First-principles data

SnGeSe₂ (R3̄m) by mBEEF (remark: doubtful: the cell isn't fully relaxed) → formation energy -0.18 eV/atom
CsReCl₆ (R3̄m) by MACE-MPA-0 (machine-learned potential) → formation energy -1.16 eV/atom
InSbS3Se (P1) by PBEsol (remark: doubtful: it relaxed to a cell whose proportions differ from the given one's by over 8%) → formation energy -0.20 eV/atom
Ti₂BAs (Cmcm) by LDA (remark: doubtful: it includes the strain energy of another functional's geometry) → formation energy -0.80 eV/atom
Al5NPAs3 (Imm2) by PBEsol → formation energy -0.49 eV/atom
TiPt₃S₃Se₅ (P3m1) by MS0 (remark: doubtful: it includes the strain energy of another functional's geometry) → formation energy -0.54 eV/atom
Ge₉C (I4̄) by LAK (remark: doubtful: it includes the strain energy of another functional's geometry) → formation energy 0.20 eV/atom
Ta₃VCrN₅ (R3m) by r²SCAN → formation energy -1.00 eV/atom
Mg₃Cd₂ZnTe₆ (P4̄m2) by LDA (remark: doubtful: it includes the strain energy of another functional's geometry) → formation energy -0.57 eV/atom
Pd5Hg (C2/m) by HSE06 → formation energy -0.18 eV/atom
ZrCoNi₆ (P4/mmm) by MACE-MPA-0 (machine-learned potential) → formation energy -0.15 eV/atom
Ta3SnC4 (Pm) by LAK (remark: doubtful: it includes the strain energy of another functional's geometry) → formation energy 0.56 eV/atom